| Compound | Space group | Theory | Density of states within about 0.2 eV of the Fermi level [states/eV per atom] |
|---|---|---|---|
| Al4 Cu1 Ni5 | P4/mmm, tetragonal | r2SCAN | 0.447 |